Calculated properties

[HSE06-D3//r2SCAN+rVV10] SiH3(NMe2) adsorbed on α-cristobalite SiO2(101) with 4.9 single silanols per nm², coverage 0.61 per nm², intact (remark: the same calculation in r2SCAN+rVV10 missed its lab check): adsorption energy, negative when adsorption is favourable = -0.78 eV